r2SCAN run on CaBa2CsGe4 (Pmmn, No. 59) finished: volume per atom = 32.5 Å³/atom
r2SCAN+rVV10 run on Sc5Te4Se4 (C2/m, No. 12) finished: volume per atom = 26.5 Å³/atom
HSE06 run on gallium ferrite (C2/m, No. 12) finished: volume per atom = 10.9 Å³/atom
r2SCAN+rVV10 run on SnMgLi2Se4 (Pc, No. 7) finished: volume per atom = 25.5 Å³/atom
r2SCAN run on CoNiTe4 (P2/m, No. 10) finished: volume per atom = 22.8 Å³/atom
r2SCAN run on HgNa2GeO4 (Pc, No. 7) finished: volume per atom = 14.8 Å³/atom
r2SCAN run on GeMo2O6 (Pbcn, No. 60) finished: volume per atom = 10.3 Å³/atom
PBEsol run on Sc8RbCl8 (R-3m, No. 166) finished: volume per atom = 26.2 Å³/atom